Compound	Space group	Theory	Remark	Mixing energy relative to Nb2C and Ta2C in the P-31m structure [meV atom⁻¹]
TaNb5C3 (tantalum niobium carbide)	Cm, no. 8	DFT-LDA	doubtful: it includes the strain energy of another functional's geometry	-0.637